Formula	Symmetry	Theory	Remark	Formation energy per atom [eV/atom]
Ti2C	#164	LAK	-	-0.68
NaLuSb2O6	R3	PBEsol	-	-1.96
B3AlAsSb3	#156	PET-OMAD-S (machine-learned potential)	-	0.34
ordered Ge0.25Si0.75	#12	LDA	-	0.01
CdSrCs2Cl6	#225	r²SCAN+D3(BJ)	doubtful: it includes the strain energy of another functional's geometry	-2.26
GaTi3C2	#194	LDA	doubtful: it includes the strain energy of another functional's geometry	-0.92
Al3IrCa3Si2	#189	WC	doubtful: it includes the strain energy of another functional's geometry	-0.58
Ti5Mg	#187	r²SCAN+SOC	-	0.06
Zr3N	#167	rSCAN	-	-1.06
SnSi5	#119	BEEF-vdW	-	0.11
AgRhIr2	#25	HSE06	doubtful: it includes the strain energy of another functional's geometry	0.29
MoHfSi	#46	AM05	doubtful: it includes the strain energy of another functional's geometry	-0.61
Sb3AsO2S4	#8	r²SCAN+D3(BJ)	-	-0.57
PdLu	#63	PBEsol	-	-0.90
AlPS4	#82	rev-vdW-DF2	-	-0.69
YLiTeSe	#160	SevenNet-0+D3(BJ) (machine-learned potential)	-	-1.55